Calculated properties

At the r2SCAN+U+rVV10 shifted to the HSE06 gap level, the lithium manganese iodide Li2MnI4 (space group No. 121) shows an onset of direct absorption at 1 per μm of 4.60 eV, a calculated onset above band gap of 0.11 eV, an onset of direct absorption at 10 per μm of 4.77 eV, a direct absorption at 589 nm of 0.00 per μm and an efficiency of an ideal solar cell 0.5 μm thick by direct absorption of 0.0 %.
According to r2SCAN+rVV10 shifted to the HSE06 gap, C16H15N3 (space group No. 2) has an onset of direct absorption at 1 per μm of 3.03 eV, a calculated onset above band gap of 0.00 eV, an onset of direct absorption at 10 per μm of 3.30 eV, a direct absorption at 589 nm of 0.00 per μm and an efficiency of an ideal solar cell 0.5 μm thick by direct absorption of 4.3 %.
According to r2SCAN shifted to the HSE06 gap + SOC, SrPb(OH)2Br2 (space group No. 8) has an onset of direct absorption at 1 per μm of 3.83 eV, a calculated onset above band gap of 0.09 eV, an onset of direct absorption at 10 per μm of 4.25 eV, a direct absorption at 589 nm of 0.00 per μm and an efficiency of an ideal solar cell 0.5 μm thick by direct absorption of 0.2 %.
According to r2SCAN shifted to the HSE06 gap, CdGeO3 perovskite (space group Pnma) has an onset of direct absorption at 1 per μm of 3.93 eV, a calculated onset above band gap of 0.99 eV, an onset of direct absorption at 10 per μm of 4.52 eV, a direct absorption at 589 nm of 0.00 per μm and an efficiency of an ideal solar cell 0.5 μm thick by direct absorption of 0.3 %.
According to r2SCAN shifted to the HSE06 gap, the rubidium lithium silver fluoride Rb2LiAg3F12 (space group No. 148) has an onset of direct absorption at 1 per μm of 3.80 eV, a calculated onset above band gap of 0.13 eV, an onset of direct absorption at 10 per μm of 4.24 eV, a direct absorption at 589 nm of 0.00 per μm and an efficiency of an ideal solar cell 0.5 μm thick by direct absorption of 0.3 %.
At the r2SCAN shifted to the HSE06 gap level, Sr2GeO4 (space group No. 33) shows an onset of direct absorption at 1 per μm of 5.64 eV, a calculated onset above band gap of 0.17 eV, an onset of direct absorption at 10 per μm of 6.47 eV, a direct absorption at 589 nm of 0.00 per μm and an efficiency of an ideal solar cell 0.5 μm thick by direct absorption of 0.0 %.
According to r2SCAN+rVV10 shifted to the HSE06 gap, RbBiBeS3 (space group P21/m) has an onset of direct absorption at 1 per μm of 2.98 eV, a calculated onset above band gap of 0.36 eV, an onset of direct absorption at 10 per μm of 3.67 eV, a direct absorption at 589 nm of 0.00 per μm and an efficiency of an ideal solar cell 0.5 μm thick by direct absorption of 4.2 %.
According to r2SCAN+U shifted to the HSE06 gap, the strontium indium uranium oxide Sr2InUO6 (space group No. 14) has an onset of direct absorption at 1 per μm of 5.45 eV, a calculated onset above band gap of 1.55 eV, an onset of direct absorption at 10 per μm of 5.78 eV, a direct absorption at 589 nm of 0.00 per μm and an efficiency of an ideal solar cell 0.5 μm thick by direct absorption of 0.0 %.